{"formula": "Ca3Ta2O8", "sg": "I41/a", "xc": "r²SCAN", "single-particle level of the hole polaron measured from the VBM [eV]": 2.73, "STH binding energy [eV]": 1.13}
{"formula": "BaSr2O3", "sg": "P-3m1", "xc": "r²SCAN", "single-particle level of the hole polaron measured from the VBM [eV]": 1.35, "STH binding energy [eV]": 0.47}
{"formula": "GeC6P2H18Cl4", "sg": "P21/c", "xc": "r²SCAN+rVV10", "single-particle level of the hole polaron measured from the VBM [eV]": 3.35, "STH binding energy [eV]": 0.786}
{"formula": "cubic BaZrO3", "sg": "Pm-3m", "xc": "r²SCAN", "single-particle level of the hole polaron measured from the VBM [eV]": 1.35, "STH binding energy [eV]": 0.35, "depth of the small hole polaron state localised on oxygen [eV]": 1.35}
{"formula": "orthoenstatite MgSiO3", "xc": "r²SCAN", "single-particle level of the hole polaron measured from the VBM [eV]": 2.54, "STH binding energy [eV]": 1.081}
{"formula": "InAl2N3", "sg": "Cmc21", "xc": "r²SCAN", "single-particle level of the hole polaron measured from the VBM [eV]": 0.64, "STH binding energy [eV]": 0.035}
{"formula": "Rb2LiPO4", "sg": "Cmc21", "xc": "r²SCAN+rVV10", "single-particle level of the hole polaron measured from the VBM [eV]": 2.06, "STH binding energy [eV]": 0.768}
{"formula": "Sn2SiO6", "sg": "C2/c", "xc": "r²SCAN", "single-particle level of the hole polaron measured from the VBM [eV]": 2.16, "STH binding energy [eV]": 0.911}
{"formula": "Bi2(SeO3)2(SeO4)", "sg": "C2/c", "xc": "r²SCAN+rVV10", "single-particle level of the hole polaron measured from the VBM [eV]": 1.77, "STH binding energy [eV]": 0.723}
{"formula": "CsZr2(AsO4)3", "sg": "R-3c", "xc": "r²SCAN", "single-particle level of the hole polaron measured from the VBM [eV]": 2.47, "STH binding energy [eV]": 0.916}
{"formula": "BaZn2O3", "sg": "Immm", "xc": "r²SCAN", "single-particle level of the hole polaron measured from the VBM [eV]": 1.03, "STH binding energy [eV]": 0.10, "depth of the small hole polaron state localised on oxygen [eV]": 0.00}
{"formula": "YScO3", "sg": "Ibca", "xc": "r²SCAN", "single-particle level of the hole polaron measured from the VBM [eV]": 1.72, "STH binding energy [eV]": 0.611}
{"formula": "SrB2S4", "sg": "P21/c", "xc": "r²SCAN", "single-particle level of the hole polaron measured from the VBM [eV]": 0.48, "STH binding energy [eV]": 0.11}
{"formula": "rhombohedral YOF", "sg": "R-3m", "xc": "r²SCAN", "single-particle level of the hole polaron measured from the VBM [eV]": 2.63, "STH binding energy [eV]": 0.965}
{"formula": "RbYZnS3", "sg": "Cmcm", "xc": "r²SCAN+rVV10", "single-particle level of the hole polaron measured from the VBM [eV]": 0.83, "STH binding energy [eV]": 0.10}
{"formula": "La3NdO6", "sg": "R-3", "xc": "r²SCAN", "single-particle level of the hole polaron measured from the VBM [eV]": 1.30, "STH binding energy [eV]": 0.477}